Computed values

Calculations on Ti3Ni (Cmcm) with r2SCAN yield a field gradient Vzz (Ni) of -4.65 ×10²¹ V/m², a field gradient's asymmetry (Ni) of 0.30, a quadrupole coupling size (Ni) of 18.2 MHz and a highest NQR line (Ni) of 9.23 MHz. With r2SCAN, we obtain for PtPdSe2 (P-4m2, No. 115) an interband ε2 (0.5 eV) of 1.8, an interband ε2 (0.75 eV) of 1.4, an interband ε2 (1 eV) of 3.5, an interband ε2 (1.25 eV) of 6.7, an interband ε2 (1.5 eV) of 11 and an interband ε2 (2 eV) of 18.